Simulation summary

LaScGa₂ (P4/mmm) (uniaxial [001] strain of -1%) was studied in r2SCAN, where its average transverse strain equals 0.327 %.

Within PBEsol, D019 Fe₃Ga (uniaxial [0001] strain of +1.6%) is found to have an average transverse strain of -0.304 %.

Lu₁₀CuAu (I4/mmm) (uniaxial [001] strain of +1.2%) was studied in r2SCAN, where its average transverse strain equals -0.323 %.

Co₂Al₂Si (P3̄m1) (uniaxial [0001] strain of -1%) was studied in r2SCAN, where its average transverse strain equals 0.198 %.

Within r2SCAN, chalcopyrite CuBSe2 (I-42d) (+1.5% uniaxial strain along [110]) is found to have an average transverse strain of -0.393 %.

Within r2SCAN, NaMoCl₆ (R3̄) (uniaxial [0001] strain of +2%) is found to have an average transverse strain of -0.541 %.

Zr5Ru3 (P4/mmm) (-2.25% uniaxial strain along [110]) was studied in r2SCAN, where its average transverse strain equals 0.828 %.

AgAlSiSe4 (I-4) (-1% uniaxial strain along [001]) was studied in r2SCAN, where its average transverse strain equals 0.432 %.

MgHg₂ZnSe₄ (R3m) (uniaxial [0001] strain of +0.8%) was studied in r2SCAN, where its average transverse strain equals -0.246 %.

Within r2SCAN+D3(BJ), Sn₃PtS₆Se₂ (P3m1) (uniaxial [112̄0] strain of +2.4%) is found to have an average transverse strain of -0.729 %.

CrRh₂Sn (I4/mmm) (uniaxial [110] strain of +2%) was studied in r2SCAN, where its average transverse strain equals -0.551 %.

Y₂ZnIn (P4/mmm) (uniaxial [001] strain of +1.2%) was studied in r2SCAN, where its average transverse strain equals -0.449 %.

Within r2SCAN, Mg₃ZnO₄ (P6̄m2) (uniaxial [112̄0] strain of +3%) is found to have an average transverse strain of -1.204 %.

InAl₄P₄Sb (R3m) (uniaxial [112̄0] strain of -3%) was studied in r2SCAN, where its average transverse strain equals 0.726 %.

Within PBEsol, anti-ThCr2Si2-type Gd₂BiO₂ (uniaxial [001] strain of +1%) is found to have an average transverse strain of -0.186 %.

WZ InAs (uniaxial [0001] strain of -0.8%) was studied in r2SCAN, where its average transverse strain equals 0.173 %.

scheelite-type CaMoO₄ (I4₁/a) (uniaxial [001] strain of +2%) was studied in r2SCAN, where its average transverse strain equals -0.445 %.

Within r2SCAN, NiSn (P6₃/mmc) (uniaxial [0001] strain of -0.75%) is found to have an average transverse strain of 0.244 %.

Zr2SSeTe2 (P3m1) (-0.8% uniaxial strain along [11-20]) was studied in r2SCAN+D3(BJ), where its average transverse strain equals 0.232 %.

PbTa₂O₆ (P4/mmm) (uniaxial [001] strain of +0.75%) was studied in r2SCAN, where its average transverse strain equals -0.191 %.

BaSi2 (P6/mmm) (-0.5% uniaxial strain along [11-20]) was studied in r2SCAN, where its average transverse strain equals 0.214 %.

MgLa₃Y₂ (P4/mmm) (uniaxial [110] strain of +1.5%) was studied in PBEsol, where its average transverse strain equals -0.483 %.

Within r2SCAN, Nb4Co3Ir (I4/mmm) (-3% uniaxial strain along [110]) is found to have an average transverse strain of 1.369 %.

TaTi₂SiC₄ (P3m1) (uniaxial [0001] strain of -1.6%) was studied in r2SCAN, where its average transverse strain equals 0.502 %.